DFT results

Within PBEsol, CsKS (P42/mmc) is found to have a formation energy of -1.0 eV/atom.